Crystal, Space group, System, Method, Remark, Result, experiment
"freestanding (0001)-oriented α-Ga2O3 (corundum structure, R-3c) film 6 cation layers thick", -, "indexed on a 5.0 × 5.0 × 13.4 Å cell, bare", r²SCAN+rVV10, not checked against measurements, surface energy (mean of both faces) 1.50 J/m²; energy relative to the bulk β (C2/m) phase 335.7 meV per cation; energy of the crystal that it was cut from relative to the bulk β (C2/m) phase -1.3 meV per cation; magnitude of the difference between its faces' vacuum levels 0.01 eV, -
IrSi, Pnma, "(111) surface, outer planes as cut: Ir/Si2/Ir/Si at depths of 0.0/0.1/0.2/0.5 Å, axes: 5.6 × 3.3 × 6.3 Å", optB88-vdW//rev-vdW-DF2, not checked against measurements, surface energy 2.16 J/m², -
a free-standing (-101) film of 8 cation layers cut from monoclinic (P21/c) Hf0.5Zr0.5O2, -, "Hf and Zr in alternate planes, with 1 × (O replaced by NH) on each face per 35 Å² cell", r²SCAN on r²SCAN+rVV10 geometries, not checked against measurements, "surface energy (mean of both faces, relative to the crystal and free NH3 and H2O at 0 K) 1.99 J/m²; energy relative to the bulk monoclinic (P21/c) phase and free NH3 and H2O at 0 K 543.3 meV per cation; energy change from the bare film (per O replaced by NH, taking up NH3 and giving off H2O, negative if favorable) 1.006 eV", -
CoSi(110) surface, P213, outer planes as cut: CoSi/Co/Co/CoSi at depths of 0.0/0.7/0.9/1.6 Å, optB88-vdW//rev-vdW-DF2, not checked against measurements, surface energy (at mid-range chemical potentials) 2.58 J/m², -
freestanding (110)-oriented tetragonal ZrO2 (P42/nmc) thin film with a thickness of 6 cation layers, -, "indexed on a 3.6 × 3.6 × 5.2 Å cell, with 2 HF taken up on each face per 26 Å² cell", LDA on r²SCAN+rVV10 geometries, not checked against measurements, "surface energy (mean of both faces, relative to the crystal and free HF at 0 K) -1.21 J/m²; energy relative to the bulk monoclinic (P21/c) phase and free HF at 0 K -277.3 meV per cation; energy of the crystal that it was cut from relative to the bulk monoclinic (P21/c) phase 54.7 meV per cation; energy change from the bare film (per HF taken up, negative if favorable) -2.773 eV", -
unsupported 6-cation-layer slab model of the (100) surface of cubic fluorite CeO2 (Fm-3m), -, bare, PBEsol on r²SCAN+rVV10 geometries, not checked against measurements, "surface energy (mean of both faces) 1.64 J/m²; energy relative to the bulk cubic (fluorite, Fm-3m) phase 502.0 meV per cation; magnitude of the difference between its faces' vacuum levels 0.00 eV", -
a free-standing (-111) film of 5 cation layers cut from monoclinic (P21/c) HfO2, -, with 3 HCl taken up on each face per 44 Å² cell, r²SCAN on r²SCAN+rVV10 geometries, not checked against measurements, "surface energy (mean of both faces, relative to the crystal and free HCl at 0 K) -0.20 J/m²; energy relative to the bulk monoclinic (P21/c) phase and free HCl at 0 K -54.6 meV per cation; energy change from the bare film (per HCl taken up, negative if favorable) -1.326 eV", -
Rh2Si(100) surface, Pnma, "outer planes as cut: Rh/Rh/Rh/Si at depths of 0.0/0.3/1.0/1.3 Å, axes: 5.5 × 3.9 × 7.4 Å", RPBE//rev-vdW-DF2, not checked against measurements, surface energy (at mid-range chemical potentials) 2.09 J/m², -
substrate-free film of 9 cation planes cut parallel to (100) from a halite-type AlN crystal (Fm-3m), -, bare, LDA on r²SCAN+rVV10 geometries, not checked against measurements, surface energy (mean of both faces) 1.71 J/m²; energy relative to the bulk wurtzite (P63mc) phase 380.6 meV per cation; energy of the crystal that it was cut from relative to the bulk wurtzite (P63mc) phase 188.1 meV per cation; magnitude of the difference between its faces' vacuum levels 0.00 eV, -
NiSi2, Fm-3m, "(331) surface, outer planes as cut: Si/Si/Ni/Si at depths of 0.0/0.6/0.9/1.2 Å", r²SCAN+rVV10//rev-vdW-DF2, not checked against measurements, surface energy (at mid-range chemical potentials) 1.72 J/m², -
Cu, Fm-3m, "(650) surface, unreconstructed, vicinal to (110)", GGA-PBEsol, not checked against measurements, surface energy 1.93 J/m², Cu (Fm-3m): mean surface energy 1.78 J/m²
a free-standing (100) film of 6 cation layers cut from rutile (P42/mnm) SnO2, -, "2×1 cell, with 2 HCl taken up on each face per 30 Å² cell", one-shot HSE06 on r²SCAN+rVV10 orbitals and geometries, not checked against measurements, "surface energy (mean of both faces, relative to the crystal and free HCl at 0 K) -0.31 J/m²; energy relative to the bulk rutile (P42/mnm) phase and free HCl at 0 K -97.3 meV per cation; energy change from the bare film (per HCl taken up, negative if favorable) -1.566 eV", -
Ti5Si3, P63/mcm, "(0001) surface, outer planes as cut: Ti2/Ti3Si3/Ti2/Ti3Si3 at depths of 0.0/1.3/2.6/3.8 Å", rev-vdW-DF2, not checked against measurements, surface energy (at mid-range chemical potentials) 2.34 J/m²; surface energy (Si-poor limit) 2.23 J/m²; surface energy (Si-rich limit) 2.44 J/m², -
Al(223) surface, Fm-3m, "unreconstructed, vicinal to (111)", GGA-PBEsol, not checked against measurements, surface energy 1.08 J/m², Al (Fm-3m): mean surface energy 1.08 J/m² (solid at melting point)
substrate-free film of 10 cation planes cut parallel to (110) from a halite-type MgO crystal (Fm-3m), -, "2×2 cell, with 2 HF taken up on each face per 50 Å² cell", r²SCAN+rVV10, not checked against measurements, "surface energy (mean of both faces, relative to the crystal and free HF at 0 K) 0.54 J/m²; energy relative to the bulk rock salt (Fm-3m) phase and free HF at 0 K 83.6 meV per cation; energy change from the bare film (per HF taken up, negative if favorable) -3.348 eV", -
freestanding anatase-phase (I41/amd) TiO2 nanosheet with (112) faces and 6 cation layers, -, with 2 H2O taken up on each face per 29 Å² cell, LDA on r²SCAN+rVV10 geometries, the same calculation in r2SCAN+rVV10 missed its lab check, "surface energy (mean of both faces, relative to the crystal and free H2O at 0 K) -0.62 J/m²; energy change from the bare film (per H2O taken up, negative if favorable) -1.552 eV", -